Calculated properties

formula  space group  theory  result
Sr3La(CN2)2F5  Cm  r2SCAN meta-GGA  ∂E_g/∂p 49.4 meV/GPa; calculated change in band gap per unit volumetric strain -4.07 eV; calculated hydrostatic deformation potential of the lowest direct gap (dE/d ln V) -5.31 eV; K 82.4 GPa
CaIn4  Imma  r2SCAN meta-GGA  In 5s PDOS per atom integrated over occupied states 1.3; In 5s-band center vs. E_F (occupied states) -5.04 eV; In 5p PDOS per atom integrated over occupied states 2.1; In 5p-band center vs. E_F (occupied states) -2.99 eV
K3InU3S8  R-3m  r2SCAN+rVV10  site-projected magnetic moment of U 2.30 μ_B
LuNiB4  No. 55  r2SCAN meta-GGA  zz component of the Lu electric-field-gradient tensor in its principal axis system 2.22 ×10²¹ V/m²; η of the EFG at Lu 0.77; magnitude of the Lu quadrupole coupling constant 187 MHz; max. NQR freq. (Lu) 37.6 MHz; zz component of the Ni electric-field-gradient tensor in its principal axis system 3.14 ×10²¹ V/m²; η of the EFG at Ni 0.26
Fr2YbCl4  No. 139  r2SCAN+rVV10  formation energy -2.50 eV atom⁻¹
Ba2CaO2Cl2  No. 139  r2SCAN meta-GGA  formation energy -2.99 eV atom⁻¹
OsPS  No. 14  GW (G0W0@r2SCAN)  calculated minimum vertical gap between the valence and conduction bands 1.72 eV; QP renormalization factor Z_VBM 0.77; quasiparticle residue at the bottom of the conduction band 0.77; calculated electronic band gap E_g with SOC included 1.31 eV; calculated E_g^dir (with SOC) 1.66 eV
Ra2CuUS5  Cmc21  r2SCAN+rVV10  magnetic moment per atom 0.00 μB per atom
Ca2PaScBi4  No. 10  r2SCAN+rVV10  convex hull distance ΔE_hull 14 meV per atom; cohesion energy 4.01 eV atom⁻¹; density ρ 7.89 g/cm³; formation energy per atom including spin-orbit coupling -0.805 eV atom⁻¹
Sr3Ga2O5Cl2  No. 19  r2SCAN meta-GGA  formation energy -2.69 eV atom⁻¹
K4Pu3TiTe8  R-3m  r2SCAN+rVV10  mean Bader effective charge Q_B of K 0.79 e; mean Bader effective charge Q_B of Pu 1.59 e; mean Bader effective charge Q_B of Ti 1.50 e; mean Bader effective charge Q_B of Te -1.18 e
SrZnSn(PO4)2  P-1  r2SCAN meta-GGA  shortest P–O bond length 1.51 Å; shortest Zn–O bond length 1.92 Å; shortest Sn–O bond length 2.09 Å; shortest Sr–O bond length 2.49 Å
Rb4SrU3O12  No. 229  r2SCAN meta-GGA  E(VB) − E(VB−1) 0.00 eV
Yb3Ni  No. 62  r2SCAN meta-GGA  ρλ figure of merit along the worst transport axis 49.2 ×10⁻¹⁶ Ω m²
ScRu4Sn3  No. 139  r2SCAN meta-GGA  G 103 GPa; Young's modulus E 263 GPa; ν 0.27; density ρ 10.3 g/cm³; K 193 GPa; universal anisotropy factor A_U 0.01
K2Zn(H2P2O7)2·2H2O  No. 2  r2SCAN shifted to the HSE06 gap  optical absorption edge at 1 μm⁻¹ (direct transitions only) 7.88 eV; calculated E_onset − E_g 0.74 eV; optical absorption edge at 10 μm⁻¹ (direct transitions only) 9.03 eV; direct absorption coefficient at 589 nm 0.00 per μm; ideal solar conversion efficiency of a 0.5 micron thick PV cell without phonon-assisted absorption 0.0 %